First-principles data

Q: What does HSE give for the N_O–V_In pair in cubic diindium trioxide (charge +1, spin 1/2, on the In site with 6 O at a mean 2.19 Å, about C1 symmetry, nucleus: In with 6 O at 2.11 to 2.39 Å, 3.55 Å from the atom with the most spin) (remark: this charge is never the stable one)?
A: The ¹¹⁵In nuclear quadrupole coupling constant is 269 MHz, the asymmetry of the EFG tensor is 0.36, the integrated spin magnetization in the atom's Voronoi volume is 0.002 electrons, the s-orbital spin population in the atom's PAW sphere is 0.001 electrons and the PAW-sphere p spin population of the atom is 0.001 electrons.

Q: What does PBEsol on HSE06 geometries give for the Sn_In–V_In pair in indium gallium zinc oxide (No. 10) (Ga and Zn ordered in rows, charge -1, spin 1/2, on the In site with 6 O at a mean 2.19 Å and the In site with 6 O at a mean 2.19 Å, about C1 symmetry, nucleus: In with 6 O at 2.11 to 2.27 Å, 3.98 Å from the atom with the most spin)?
A: The ¹¹⁵In nuclear quadrupole coupling constant is -140 MHz and the integrated spin magnetization in the atom's Voronoi volume is 0.000 electrons.